{"formula": "LiMgCrF6", "sg": "P-31c", "xc": "HSE06", "calculated lowest direct bandgap [eV]": 5.97}
{"formula": "CrVO4-type TiPO4", "xc": "r2SCAN+U", "calculated lowest direct bandgap [eV]": 2.25}
{"formula": "SmMnO3", "sg": "Pnma", "xc": "HSE06", "remark": "4f levels left out", "calculated lowest direct bandgap [eV]": 1.73}
{"formula": "NaMnO2", "sg": "Pmmn, orthorhombic", "xc": "r2SCAN+U", "calculated lowest direct bandgap [eV]": 2.10}
{"formula": "KTl2TaSe4", "sg": "I-42m, tetragonal", "xc": "HSE06", "calculated lowest direct bandgap [eV]": 2.89, "calculated E_g^SOC [eV]": 2.48, "calculated SOC-corrected minimum direct gap [eV]": 2.65}
{"formula": "FeV2O6", "sg": "P1, triclinic", "xc": "HSE06", "calculated lowest direct bandgap [eV]": 1.46}
{"formula": "Cs2Mg3H8", "sg": "C2/m, monoclinic", "xc": "HSE06", "calculated lowest direct bandgap [eV]": 4.07, "calculated E_g^SOC [eV]": 3.75}
{"formula": "InCSO3F3", "sg": "P-1", "xc": "HSE06", "calculated lowest direct bandgap [eV]": 5.04, "calculated E_g^SOC [eV]": 4.85}
{"formula": "NiAlCrO4", "sg": "P4_122, tetragonal", "xc": "r2SCAN+U", "calculated lowest direct bandgap [eV]": 3.63}
{"formula": "C18H42B20", "sg": "P-1, triclinic", "xc": "HSE06", "calculated lowest direct bandgap [eV]": 5.72, "calculated E_g^SOC [eV]": 5.72}
{"formula": "NaInGeSe4", "sg": "I-4, tetragonal", "xc": "HSE06", "calculated lowest direct bandgap [eV]": 2.69, "calculated E_g^SOC [eV]": 2.61}
{"formula": "TlNbO(P2O7)", "sg": "P2_1/c, monoclinic", "xc": "HSE06", "calculated lowest direct bandgap [eV]": 4.39, "calculated E_g^SOC [eV]": 4.13, "calculated SOC-corrected minimum direct gap [eV]": 4.38}